First-principles data

compound & space group & functional & remark & formation energy from the elements [eV atom⁻¹] \\
\hline
Cu3PtNi2 & P3m1, #156 & LAK & doubtful: it includes the strain energy of another functional's geometry & 0.01 \\
VMoGe4 & C2/m, #12 & HSE06 & - & -0.15 \\